## Mn1 Rh3 Zn4 in P4/mmm
r2SCAN results
zz component of the Mn electric-field-gradient tensor in its principal axis system: -4.94 ×10²¹ V/m²
EFG asymmetry parameter η at the Mn site: 0.00
modulus of the manganese nuclear quadrupole coupling e²Qq/h: 39.4 MHz
max. NQR freq. (Mn): 11.8 MHz

## Pt2 Rh4 Ta1 in P1
r2SCAN results
enthalpy of formation: -0.41 eV/atom

## dibarium nitride in P-3m1
r2SCAN+rVV10 results
modulus of the nitrogen nuclear quadrupole coupling e²Qq/h: 0.178 MHz
max. NQR freq. (N): 0.133 MHz

## CsRbY2Se4 in P-6m2
r2SCAN+rVV10 results
energy above the ground-state hull: 0.0 meV atom⁻¹
cohesive energy: 4.68 eV/atom
D_calc: 4.77 g/cm³

## P1 Pt5 V1 in P4/mmm
r2SCAN results
volume-normalised absorption cross-section of a small spherical particle in water over 400–700 nm: 8.8 μm²/μm³
volume-normalised absorption cross-section of a small spherical particle in water over 700–1350 nm: 3.2 μm²/μm³

## Br2 Co1 Cs2 F2 in C2/m
HSE06 results
highest Co on-site moment magnitude within atom-centered spheres: 2.53 μ_B

## Al12 Rh4 Sr3 in P63/mmc
r2SCAN results
shear modulus G: 71.4 GPa
Young's modulus: 175 GPa
Poisson ratio: 0.23
D_calc: 4.95 g/cm³
bulk modulus: 106 GPa
universal anisotropy index A^U: 0.04

## palladium diselenide in C2/c
r2SCAN results
average QTAIM atomic volume of Pd: 18.2 Å3
average QTAIM atomic volume of Se: 22.4 Å3

## Al1 Co3 V2 in Cmmm
r2SCAN results
μ_0M: 0.66 T
spin polarization P at the Fermi energy: 97 %

## Pt1 Si2 Zr1 in Cmcm
r2SCAN results
mean atomic volume: 16.4 Å³/atom

## Ca1 Cs1 F6 Pd1 in Imma
r2SCAN results
modulus of the calcium nuclear quadrupole coupling e²Qq/h: 5.20 MHz
max. NQR freq. (Ca): 1.09 MHz

## HgZnS2 in Pna21
r2SCAN shifted to the HSE06 gap results
refractive index extrapolated to infinite wavelength: 2.52
clamped-ion dielectric permittivity ε(∞): 6.35
refractive index n (λ = 589 nm): 2.77
birefringence Δn at long wavelengths: 0.044
birefringence at a wavelength of 589 nm: 0.095
direct-transition absorption onset at α = 1 × 10⁴ cm⁻¹: 1.76 eV

## C13H10N2O4 in P21
HSE06 results
theoretical band gap E_g: 3.18 eV

## TaFeAl in Imma
r2SCAN results
mean atomic volume: 14.3 Å³/atom

## Cu4ZnIn in F-43m
r2SCAN results
enthalpy of formation: 0.00 eV/atom

## Al2 Ni9 Pd1 in P4/mmm
r2SCAN results
worst-axis ρ_0λ: 14.0 ×10⁻¹⁶ Ω m²
spin polarisation of the current: 45 %